First-principles data

Hf diffusion in bulk fcc Ir / r²SCAN (remark: this method missed its lab check) / Hf–V pair migration energy (Ir sites): 2.68 eV